First-principles data

1. NiTi$_2$Zn in P4/mmm, at the lattice parameters of Ti$_2$PtZn: GGA-PBEsol average nearest-neighbor distance 2.682 Å, average Ni-site bond length (14 nearest neighbors) 2.857 Å
2. GaLi$_2$SbZn$_2$ in Pm, -2.4% equibiaxial strain in (001): GGA-PBE maximum first-shell Zn–neighbour separation r$_{max}$ 3.032 Å, ε$_{zz}$ (z normal to the (001) plane) 0.681 %
3. zinc-blende GaN in F-43m: GGA-PBEsol calculated min. direct gap 1.728 eV; vs measured: band gap = 3.3 eV (zincblende, 0 K)
4. CdGa$_4$O$_8$Zn in C2/m: r²SCAN+D3(BJ) m$_e$* 0.21 m_0
5. As$_3$Mo$_4$P$_2$W in Cm, -2% equibiaxial strain in (010): GGA-PBE lattice parameter along the a axis 14.09 Å, b-axis lattice constant 3.370 Å, unit-cell edge length c 6.497 Å, density 9.251 g cm⁻³, average nearest-neighbor distance 2.464 Å, shortest Mo–X distance (X in the first shell) 2.427 Å
6. Cu2ClI in P3m1: rSCAN m$_e$* 0.25 m_0
7. SnPtSe4, sheet: AM05 E$_{vac}$ − E$_{CBM}$ 4.52 eV
8. HfMoO$_5$ in Pm, -0.75% equibiaxial strain in (001): GGA-PBEsol lattice parameter along the a axis 3.882 Å, b-axis lattice constant 3.735 Å, unit-cell edge length c 6.475 Å, density 6.334 g cm⁻³, average nearest-neighbor distance 1.876 Å, shortest O–X distance (X in the first shell) 1.762 Å
9. GeSSe, sheet: HSE (remark: doubtful: the step to a band edge, which was taken from another method's bands, may not hold here) calculated min. direct gap 1.463 eV
10. BiI$_6$Sb, sheet: GGA-PBEsol minimum optical phonon frequency ω$_{min}$ at the Γ point (imaginary modes negative) 26.38 cm-1
11. MgTe$_3$Zn$_2$ in Imm2, +1% equibiaxial strain in (001): r²SCAN m$_e$* 0.14 m_0
12. I$_2$Mn, sheet: GGA-PBE (remark: not the ground state) E$_{vac}$ − E$_{CBM}$ 4.02 eV
13. AlBN$_6$Sc$_4$ in P3m1: r²SCAN density 3.350 g cm⁻³, average nearest-neighbor distance 1.905 Å, lattice parameter along the a axis 3.360 Å, unit-cell edge length c 15.30 Å, average Sc-site bond length (4 nearest neighbors) 2.063 Å
14. MoN$_2$Ru in R$\bar{3}$m: GGA-PBEsol DOS within ~0.2 eV of E$_F$ 0.722 states/eV per atom, average Fermi velocity 4.554 10⁵ m/s
15. zinc-blende AsGa in F$\bar{4}$3m: GW (G₀W₀@PBE) calculated min. direct gap 0.954 eV; vs measured: band gap = 1.43 eV (sphalerite, at Γ)
16. AsGa$_6$P$_4$Sb in Cm: HSE06@PBE calculated E$_{gap}$ 1.53 eV
17. HgMgTe$_3$Zn in P3m1: LDA (VWN) calculated E$_{gap}$ 0.00 eV
18. LuO$_4$Ta in P$\bar{4}$m2: GGA-PBE (remark: without LO-TO splitting) highest Γ-point phonon frequency 639 cm-1
19. Cu$_6$GaGe in Pmm2: PET-OMAD-S (machine-learned potential) bulk modulus B$_0$ 130 GPa
20. LaLi$_3$ in Pm$\bar{3}$m: r²SCAN formation energy 0.28 eV/atom
21. N$_3$NbTaV in P$\bar{6}$m2, P$\bar{6}$m2 configuration, 14% heteroatomic pairs: LAK (remark: doubtful: it includes the strain energy of another functional's geometry) ΔE relative to the P3m1 configuration -0.362 meV atom⁻¹
22. Co$_2$LiNaO$_4$ in Pmm2: GGA-PBEsol (remark: without LO-TO splitting) highest Γ-point phonon frequency 642 cm-1
23. rock-salt CrN in Fm$\bar{3}$m, uniaxially strained by -3% along [111], zero transverse strain: GGA-PBE (remark: not the ground state; doubtful: the average over energy may be far from the value at the Fermi level itself, and can even change the other way) DOS within ~0.2 eV of E$_F$ 1.181 states/eV per atom
24. CuH2 in P42/mnm: GGA-PBEsol DOS within ~0.2 eV of E$_F$ 0.144 states/eV per atom